Computed values

r²SCAN+rVV10 run on NbO(SeO3)F (P212121) finished: density = 4.13 g/cm3, decomposition energy ΔE_d (compound minus competing phases) = 3 meV per atom, E_coh = 5.20 eV atom⁻¹
DFT-r2SCAN run on Ni3AlSn (Cmc21) finished: density = 7.99 g/cm3, decomposition energy ΔE_d (compound minus competing phases) = 27 meV per atom, E_coh = 4.54 eV atom⁻¹, D(E_F) = 0.43 per eV per atom
r²SCAN+rVV10 run on Cr2Se2IBr (Imm2) finished: density = 5.15 g/cm3, decomposition energy ΔE_d (compound minus competing phases) = 20 meV per atom, E_coh = 3.47 eV atom⁻¹
r²SCAN+U run on Cu2NiCl6 (C2/m) finished: density = 3.36 g/cm3, decomposition energy ΔE_d (compound minus competing phases) = 26 meV per atom
r²SCAN+U run on Mn(SO4)F (P-1) finished: density = 3.29 g/cm3
DFT-r2SCAN run on Hf6Nb2Mn11 (P-6m2) finished: density = 10.00 g/cm3, decomposition energy ΔE_d (compound minus competing phases) = 61 meV per atom, E_coh = 4.66 eV atom⁻¹, D(E_F) = 0.73 per eV per atom
r²SCAN+rVV10 run on Ge2SiP4 (R-3) finished: density = 3.85 g/cm3, decomposition energy ΔE_d (compound minus competing phases) = 31 meV per atom, E_coh = 3.93 eV atom⁻¹
r²SCAN+rVV10 run on TiSn2As4 (P-3m1) finished: density = 5.59 g/cm3, decomposition energy ΔE_d (compound minus competing phases) = 196 meV per atom, E_coh = 3.61 eV atom⁻¹, D(E_F) = 0.29 per eV per atom
DFT-PBEsol run on CrNiSi (Pnma) finished: density = 6.63 g/cm3, decomposition energy ΔE_d (compound minus competing phases) = 108 meV per atom, D(E_F) = 0.58 per eV per atom
DFT-r2SCAN run on YTaN (R-3m) finished: density = 9.60 g/cm3, decomposition energy ΔE_d (compound minus competing phases) = 303 meV per atom, E_coh = 6.63 eV atom⁻¹, D(E_F) = 0.36 per eV per atom
r²SCAN+U+rVV10 run on MnFeO2(OH) (I41/a) finished: density = 4.41 g/cm3, decomposition energy ΔE_d (compound minus competing phases) = 64 meV per atom
r²SCAN+U run on ZnV5(PO4)4 (C2/m) finished: density = 4.35 g/cm3, decomposition energy ΔE_d (compound minus competing phases) = 46 meV per atom
r²SCAN+rVV10 run on CrHfO5 (P21) finished: density = 5.97 g/cm3, decomposition energy ΔE_d (compound minus competing phases) = 18 meV per atom, E_coh = 6.14 eV atom⁻¹
DFT-r2SCAN run on TiSi2N4 (P63mc) finished: density = 3.59 g/cm3, decomposition energy ΔE_d (compound minus competing phases) = 102 meV per atom, E_coh = 6.06 eV atom⁻¹
r²SCAN+rVV10 run on PdSiSe3 (C2/m) finished: density = 5.17 g/cm3, E_coh = 3.93 eV atom⁻¹
r²SCAN+U run on Ni2InGaO5 (Pbam) finished: density = 7.00 g/cm3, decomposition energy ΔE_d (compound minus competing phases) = 89 meV per atom
r²SCANh run on Th3Ir2Ga2 (Immm) finished: density = 12.51 g/cm3, decomposition energy ΔE_d (compound minus competing phases) = 71 meV per atom
DFT-r2SCAN run on D024 TiNi3 finished: density = 8.17 g/cm3, decomposition energy ΔE_d (compound minus competing phases) = -98 meV per atom, E_coh = 5.13 eV atom⁻¹, D(E_F) = 0.17 per eV per atom
r²SCAN+rVV10 run on TlCd5O(OH)6F5 (Pm) finished: density = 5.99 g/cm3, decomposition energy ΔE_d (compound minus competing phases) = 13 meV per atom, E_coh = 3.56 eV atom⁻¹
r²SCAN+rVV10 run on Pt3CTe (P-3) finished: density = 12.69 g/cm3, decomposition energy ΔE_d (compound minus competing phases) = 167 meV per atom, E_coh = 5.70 eV atom⁻¹, D(E_F) = 0.63 per eV per atom
r²SCAN+rVV10 run on Sc2Te (P63/mmc) finished: density = 4.65 g/cm3, decomposition energy ΔE_d (compound minus competing phases) = 240 meV per atom, E_coh = 4.35 eV atom⁻¹, D(E_F) = 0.55 per eV per atom
DFT-r2SCAN run on ZnHfO3 (Imma) finished: density = 7.79 g/cm3, decomposition energy ΔE_d (compound minus competing phases) = 96 meV per atom, E_coh = 6.11 eV atom⁻¹
DFT-r2SCAN run on Au5B3O12 (Pccm), nonmagnetic calculation finished: density = 8.30 g/cm3, E_coh = 4.44 eV atom⁻¹, D(E_F) = 0.21 per eV per atom
DFT-r2SCAN run on MgGa2GeN4 (I-42m) finished: density = 5.27 g/cm3, decomposition energy ΔE_d (compound minus competing phases) = 24 meV per atom, E_coh = 4.47 eV atom⁻¹